Simulation summary

compound & space group & case & theory & remark & result \\
\hline
SrMnF$_6$ & R$\bar{3}$m, rhombohedral & Cl substitutional on F, 1-in-24 replacement & GGA-PBEsol & - & net spin moment of the cell 12 μB; largest spin moment on one atom 2.477 μB \\
ferroelectric LN & - & Te substitutional on Li, 1-in-8 replacement & r²SCAN & doubtful: the moment doesn't fit the electron count, so bands are partly filled on this k-mesh & net spin moment of the cell 2.336 μB; largest spin moment on one atom 0.342 μB \\
Ga$_2$S$_2$Te & I4$_1$md, tetragonal & Ta substitutional on Ga, 1-in-16 replacement & GGA-PBEsol & - & net spin moment of the cell 2 μB; largest spin moment on one atom 0.821 μB \\
K4H3Cl & Cmmm & neutral K vacancy (next to 1 Cl and 5 H), 48-atom cell & r²SCAN & - & net spin moment of the cell 1 μB; largest spin moment on one atom 0.147 μB \\
Mg$_2$MnIr$_5$B$_2$ & P4/mbm, tetragonal & Cu substitutional on Ir (4-fold site), 1-in-20 replacement & GGA-PBEsol & not the ground state; doubtful & net spin moment of the cell 12.49 μB \\
HfMn$_4$In & F$\bar{4}$3m, cubic & neutral In vacancy, simulation box of 24 atoms & HSE & doubtful & net spin moment of the cell 53.23 μB \\
In$_5$Al$_3$P$_3$As$_5$ & Pm, monoclinic & neutral As vacancy (site 4 of 5), simulation box of 32 atoms & AK13 & - & net spin moment of the cell 0.999 μB; largest spin moment on one atom 0.130 μB \\
Rb$_2$CuAuCl$_2$Br$_4$ & I4/mmm, tetragonal & S substitutional on Br, 1-in-12 replacement & GGA-PBEsol & - & net spin moment of the cell 1 μB; largest spin moment on one atom 0.375 μB \\
MnBiSe$_2$I & C2/m, monoclinic & Si substitutional on Bi, doped with 25% silicon & TASK & not the ground state; doubtful: the run may have ended in a false, metastable or unconverged electronic or spin state & net spin moment of the cell 21 μB \\
scheelite-type barium tungstate & I4$_1$/a, tetragonal & Ge substitutional on W, doped with 12.5% germanium & OFR2 & - & net spin moment of the cell 2.002 μB; largest spin moment on one atom 0.379 μB \\
aluminum nitride & F$\bar{4}$3m, cubic & Mn substitutional on Al, 1-in-27 replacement & GGA-PBEsol & - & net spin moment of the cell 4 μB; largest spin moment on one atom 3.085 μB \\
ZnBi$_2$O$_4$ & C2/m, monoclinic & Ge substitutional on Bi, 1-in-8 replacement & r²SCAN & - & net spin moment of the cell 1 μB; largest spin moment on one atom 0.158 μB \\
Cs$_2$CoS$_2$F & P$\bar{3}$m1, trigonal & Ba substitutional on Cs, 1-in-8 replacement & r²SCAN & - & net spin moment of the cell 3 μB; largest spin moment on one atom 2.524 μB \\
LiCd$_2$GaS$_4$ & I$\bar{4}$2m, tetragonal & neutral Ga vacancy, simulation box of 32 atoms & GAM & - & net spin moment of the cell 3 μB; largest spin moment on one atom 0.420 μB \\
Ba$_2$SrV$_2$O$_8$ & R$\bar{3}$m, rhombohedral & neutral native Sr interstitial, simulation box of 26 atoms & TPSS & - & net spin moment of the cell 2 μB; largest spin moment on one atom 0.826 μB \\
pyrite-type lead(IV) oxide & - & Al substitutional on Pb, 1-in-16 replacement & GGA-PBEsol & - & net spin moment of the cell 1.064 μB; largest spin moment on one atom 0.457 μB \\
Sc$_2$IrBiO$_8$ & Cmmm, orthorhombic & neutral O vacancy (next to 1 Bi, 1 Ir and 1 Sc), simulation box of 24 atoms & TM & not the ground state & net spin moment of the cell 2 μB; largest spin moment on one atom 1.077 μB \\
SrCaGe & P31m, trigonal & Ta substitutional on Sr, 1-in-9 replacement & optPBE-vdW & - & net spin moment of the cell 0.926 μB; largest spin moment on one atom 0.107 μB \\
Ga$_4$Al$_2$N$_3$P$_3$ & R3, rhombohedral & neutral Ga vacancy (next to 3 N and 1 P), simulation box of 24 atoms & vdW-DF & - & net spin moment of the cell 1 μB; largest spin moment on one atom 0.255 μB \\
Mn3B2 & P4/mbm & neutral B vacancy, 40-atom cell & r²SCAN & doubtful & net spin moment of the cell 43.99 μB \\
CaB$_2$S$_4$ & Cc, monoclinic & neutral Ca vacancy, simulation box of 42 atoms & GGA-PBEsol & doubtful: two programs disagree under PBEsol & net spin moment of the cell 0.259 μB \\
LaCo$_2$ & Fd$\bar{3}$m, cubic & Rh substitutional on Co, doped with 6.25% rhodium & GGA-PBEsol & - & net spin moment of the cell 5.075 μB; largest spin moment on one atom 0.479 μB \\
Mn$_3$WO$_6$ & R3, rhombohedral & neutral Mn vacancy (site 2 of 3), simulation box of 40 atoms & TASK & - & net spin moment of the cell 17 μB; largest spin moment on one atom 4.595 μB \\
Mo4Se3Te5 & Pm & Al substituting for Mo (site 4 of 4), 12.5% Al & r2SCAN+rVV10 & - & net spin moment of the cell 0.983 μB; largest spin moment on one atom 0.481 μB \\
Rb$_2$Cu$_2$TiS$_4$ & P4$_2$/mcm, tetragonal & vanadium substitutional on Ti, 1-in-4 replacement & r²SCAN & - & net spin moment of the cell 1 μB; largest spin moment on one atom 0.957 μB \\
orthorhombic lanthanum tantalate & - & Ir substitutional on Ta, 1-in-4 replacement & r²SCAN & - & net spin moment of the cell 2 μB \\
Ag2ZnCl4 & I-4 & Se substituting for Cl, 3.12% Se & r2SCAN+D3(BJ) & - & net spin moment of the cell 1 μB; largest spin moment on one atom 0.361 μB \\
Sr$_4$GeSeI$_2$ & P2/m, monoclinic & neutral I vacancy (site 2 of 2), simulation box of 32 atoms & AM05 & doubtful: a missing or small moment may come from starting with too little spin, or none & net spin moment of the cell 0.000 μB; largest spin moment on one atom 0.000 μB \\
Bi3Te2S & P-3m1 & Zn substituting for Bi (next to 3 Bi), 5.56% Zn & SCAN0 & doubtful & net spin moment of the cell 0.000 μB; largest spin moment on one atom 0.000 μB \\
magnesium orthosilicate & P$\bar{3}$m1, trigonal & In substitutional on Si, doped with 25% indium & r2SCAN+D3(BJ)-ATM & - & net spin moment of the cell 1 μB; largest spin moment on one atom 0.270 μB \\
MnB2SnO6 & R-3 & neutral Sn-on-Mn antisite, 40-atom cell & r²SCAN & - & net spin moment of the cell 15 μB; largest spin moment on one atom 4.451 μB \\
CdSb2O6 & P-31m & Sn substituting for Sb, 1 in 6 & GGA-PBEsol & - & net spin moment of the cell 0.999 μB; largest spin moment on one atom 0.083 μB \\